Calculated properties

orthorhombic mercury monoxide, uniaxially strained by -2.4% along [010], zero transverse strain; DD-r2SCANH; computed smallest direct gap: 2.726 eV; median optical transition energy: 6.932 eV
C12H12N2Te2 (space group P-1), at 2 GPa; r2SCAN+D3(BJ)-ATM+SOC; computed smallest direct gap: 1.403 eV
C10H6In2F4N4 (space group C2/m); HSE06+D3; computed smallest direct gap: 4.467 eV
monoclinic Al4 As2 Cd1 P2 S1 (space group Pm, #6), under biaxial strain of +1.5% in the (001) plane; r²SCAN; computed smallest direct gap: 2.006 eV